1. tetragonal ZrTi2AlB (P4/mmm, #123): hybrid DFT (HSE06) bulk elastic modulus 137 GPa
2. Be5Ti (P6/mmm), on the lattice of Be5Zr: PBEsol+DMFT highest long-lived on-site d-electron moment in the paramagnetic (PM) phase 0.263 Bohr magnetons, maximum instantaneous local moment of a d shell 1.767 Bohr magnetons, m*/m_band 1.240